Computed values

LAK + Landauer transport run on Sn at the Σ3 (110) twist grain boundary in bcc Mo, substituting for Mo, 1.19 solute atoms per nm² (remark: the same calculation in r2SCAN missed its lab check on pure metals' clean boundaries; may not be converged) finished: solute-induced increase in specific grain boundary resistance = 0.187 fΩ m², resistance–area product (RA) = 0.979 fΩ m², 1 − T̄ (T̄ = mean electron transmission probability) = 52.1 %, Landauer conductance per unit area = 0.5325 ×10¹⁵ S/m²